1. Y2(CN2)3 (yttrium cyanamide) (No. 12), (010) slab, Y2(CN2)3-terminated, with Y2(CN2)3 beneath: r2SCAN shift of the outer Y atoms toward the vacuum, relative to the slab midplane -0.18 Å
2. CuZn2InSe4 (I-42m), (001) surface, ending in half a plane of Zn over 2 Se: r2SCAN shift of the outer Zn atoms toward the vacuum, relative to the slab midplane -1.23 Å
3. TiW7 (No. 229), (100) slab, terminated by a half-occupied layer of W, with TiW3 beneath: r2SCAN shift of the outer W atoms toward the vacuum, relative to the slab midplane -0.25 Å
4. LiO3 (lithium ozonide) (No. 44), (130) slab, O-terminated, with LiO beneath: r2SCAN shift of the outer O atoms toward the vacuum, relative to the slab midplane -0.10 Å